Calculated properties

[PBEsol] PdAu2Zn (I-4m2), at the lattice parameters of NiAu2Zn: density of states within about 0.2 eV of the Fermi energy = 0.242 states/eV per atom, avg. Fermi velocity v_F = 10.92 10⁵ m/s, orientationally averaged unscreened plasma frequency = 7.285 eV, ab-plane unscreened plasma frequency = 6.312 eV, ħω_p,c = 8.919 eV, direction-averaged resistivity scaling figure of merit (ρ_0λ) = 10.27 10⁻¹⁶ Ω m²
[vdW-DF3-opt2] Ga2AlN2Sb (Cm): density of states within about 0.2 eV of the Fermi energy = 0.217 states/eV per atom